Calculated properties

formula; symmetry; case; theory; remark; result
uncoated TiN(100) substrate; -; ordered monolayer of the carboxylic acid C12H25NO2 (R-COOH → RCOO* + ½ H2, R = 11-aminoundecyl), 3.74 molecules per square nanometre, with 1 in the computational cell; optB88-vdW on rev-vdW-DF2 geometries; "not checked against measurements; noisy by about 0.05 eV"; work function Φ of the uncoated substrate 3.20 eV
zinc-blende ZnSe; F-43m, #216; Pb substituting for Zn (Pb_Zn), spin magnetic moments of 0 and 1 μB in charge states +2 and +1, respectively; HISS; such values missed their lab check; "vertical transition energy for radiative electron capture, initial charge state +2 1.71 eV; vertical photoionization energy for electron emission from charge state +1 2.63 eV; Eem^vert (h⁺ capture, initial q = +1) 0.23 eV; E_abs for hole photoemission to the valence band from q = +2 (vertical) 1.15 eV"
amorphous In-Ga-Zn oxide (In:Ga:Zn = 5:1:6); -; "In atom (with a share of the trapped electrons; neighbours O at 2.12, 2.15, 2.16, 2.22 and 2.52 Å; nearest metal Zn at 2.94 Å; 4.73 Å from the defect) at interstitial H (charge -1; as a hydroxyl; nearest metals In at 2.6 Å, In at 2.6 Å, In at 2.6 Å, Ga at 2.7 Å and Zn at 2.9 Å)"; LAK ΔSCF on r²SCAN geometries; "not checked against measurements; a learned potential made the glass; it may ionize in a larger cell; metals trap two of the electrons, and in HSE06 such forms are almost never as stable as charge +1; includes a lasting rearrangement of the glass; without the cell's charged background, about 0.2 eV higher per unit of positive charge"; In 3d chemical shift in binding energy, referenced to the average of all In sites in the defect-free film -0.55 eV
reaction Cu(P(CH3)3)(Cp)* + H* → Cu(P(CH3)3)* + CpH* on Al/Cu-terminated η2-CuAl(001) (axes b < c < a); -; -; harmonic transition-state theory on r²SCAN+rVV10//rev-vdW-DF2; "the same calculation in rev-vdW-DF2 missed its lab check on barriers; the saddle is only one stage's, and another may be higher; DFT didn't follow the whole path"; "common logarithm of the rate constant of the forward reaction in s⁻¹ per site, at 200 °C and unit coverages 5.5; common logarithm of the rate constant of the forward reaction in s⁻¹ per site, at 300 °C and unit coverages 6.7; common logarithm of the rate constant of the forward reaction in s⁻¹ per site, at 400 °C and unit coverages 7.6; log10 kb (s⁻¹ per site, unit coverages) at 300 °C 0.2"
4H-SiC; P63mc, #186; B–vacancy complex (B_C–V_C), both defects at cubic (k) sites of the C sublattice, net magnetic moment 1 μB when the charge is 0 and 0 μB when it is -1; HISS + one-dimensional multiphonon theory with HSE06 coupling; such values missed their lab check badly, and real capture can be far faster; direct NMP electron capture cross section, 300 K, charge state 0 1.3e-17 cm²
Ni2Al3; P-3m1; (10-10) surface, D513 structure, 17.3 Å slab, cut between atomic planes 1.16 Å apart, with Al outermost on one side and Ni and Al on the other, reconstructed in a cell of 6.30 × 6.30 Å at 101°, on the side cut with Ni and Al outermost, for the outermost Al atom; r²SCAN; -; "Bader effective charge Q 1.21 e; shortest Al-Ni interatomic distance 2.317 Å"
H:Si(001)-2×1; -; "reaction GeH3SiH3(g) + H* → SiH3* + GeH4(g) (exchange with a surface group; the molecule's Si atom gives one of its own H atoms to the leaving group, and takes the surface's) at a surface Ge atom next to Si, 2.36 nm² surface cell"; transition-state theory on HSE06-D3(BJ)//r²SCAN+rVV10; not checked against measurements; "log10(r/s⁻¹) per free site from the gas at 1 Torr and 400 °C -8.7; log10(r/s⁻¹) per free site from the gas at 1 Torr and 600 °C -6.1; log10(r/s⁻¹) per free site from the gas at 1 Torr and 800 °C -4.3; log10(r/s⁻¹) per free site from the gas at 1 Torr and 1000 °C -3.1; log10 of the first-order rate constant in s⁻¹ for barrier crossing from the adsorbed state at 400 °C -1.5; log10 of the first-order rate constant in s⁻¹ for barrier crossing from the adsorbed state at 600 °C 1.8"
an adatom of Au on free-standing monolayer TiS3; -; -; dielectric-dependent range-separated hybrid r²SCAN; "depends on the cell's size; the same atoms are lower as another defect; such values missed their lab check"; "E(+1/0) - E_VBM 0.77 eV; E_CBM - E(+1/0) 0.73 eV; position of the +1/0 defect transition level relative to E_vac -5.25 eV"